Simulation summary

formula; space group; case; theory; remark; substitution energy E_sub [eV]
Ti4AuIn3; P4/mmm, #123; Sn dopant on an In site (site 2 of 2), 1 in every 12 substituted; HSE06 hybrid DFT; doubtful: it includes the strain energy of another functional's geometry; -0.15